1. Ge5Sn (space group Imm2, orthorhombic), biaxially strained by +1.5% in the (010) plane: PBEsol density of electronic states g(E) within roughly 0.2 eV on either side of the Fermi level 0.050 states/eV per atom, strain-induced change in total energy 4.571 meV per atom, average in-plane stress (σ_xx + σ_yy)/2 (tensile > 0) 1.921 GPa